Computed values

According to r²SCAN+rVV10//rev-vdW-DF2, the reaction SiHCH3* → SiCH3* + H* on Si-terminated Mo5Si3(110) (remark: not checked against measurements) has a reaction energy (each species adsorbed separately) of -0.32 eV.
According to rev-vdW-DF2//r²SCAN+rVV10, the reaction Si2Cl6 → SiCl3* + SiCl3* (dissociative adsorption; SiCl3 = trichlorosilyl) on bare Si(100)-p(2×2) with buckled dimers (1.18 nm² supercell) (remark: not checked against measurements) has a reaction energy (from the separated reactants to the product) of -2.77 eV and a reaction energy (from the separated reactants to the product, at the best site found) of -2.85 eV.
At the r²SCAN+rVV10//rev-vdW-DF2 level, the surface step P(CH₃)₂* → PCH₃* + CH₃* on aluminum/copper-terminated θ-CuAl₂(101) (remark: not checked against measurements) shows a reaction energy (each species adsorbed separately) of 0.02 eV.
At the r²SCAN+rVV10//rev-vdW-DF2 level, the reaction Hf(NH3)CpCl3* → HfCpCl3* + NH3* on Hf/N-terminated HfN(100) (remark: this method puts whole depositions too far uphill; an adsorbate's ring lies on the surface, and has nearly left its metal) shows a reaction energy (each species adsorbed separately) of 0.02 eV.
At the rev-vdW-DF2 level, the surface reaction HI(a) → H(a) + I(a) over Si-terminated NbSi₂(101̄2) precovered by I at 5.2 per nm² (surface cell area 1.53 nm²) (remark: not checked against measurements) shows a reaction energy (each species adsorbed separately) of -1.11 eV.
At the ωB97M-V//r²SCAN+rVV10 level, the ligand transfer F* + AlCl(CH3)2 → CH3* + AlFCl(CH3), which hands CH3 to a top Ga atom (originally bonded to 3 F and 2 O; already with 2 CH3 in place of as many F; already 2.8 Å from its original site) on fluorinated beta-Ga₂O₃(010), 11.6 F/nm² (1.37 nm² surface cell) (remark: not checked against measurements; other bonds change too; the surface is metastable, as it has a lower form) shows a reaction energy (from the separated reactants to the separated products) of -0.40 eV.
At the optB88-vdW//rev-vdW-DF2 level, the reaction Si2H6* → 2 SiH3* on Ru/Si-terminated CsCl-type RuSi(110) precovered with 3.1 PF3 per nm² (surface cell area 0.97 nm²) (remark: not checked against measurements; an adsorbate has partly split; it may split as it lands) shows a reaction energy (each species adsorbed separately) of -0.33 eV.
According to r²SCAN+rVV10//rev-vdW-DF2, the reaction TiCpCl3* + SiI3* → TiCpCl2* + SiClI3* on Si/Ti-terminated Ti5Si3(0001) (remark: this method puts whole depositions too far uphill; run without spin, with rev-vdW-DF2's change with spin added; the program warned about an electronic state; an adsorbate's ring lies on the surface, and has nearly left its metal; an adsorbed state has a lower form, perhaps behind a barrier; a pose with a barely broken bond is lower) has a reaction energy (each species adsorbed separately) of 1.16 eV.